Compound & Space group & Functional & Remark & Alloy formation enthalpy from the Pm3̄m parent compounds LaAlO₃ and YAlO₃ [meV/atom] \\
\hline
trigonal La₂YAl₃O₉ & P3̄m1, trigonal & PBE & doubtful: the cell and its end members may not have kept one structure & 4.276 \\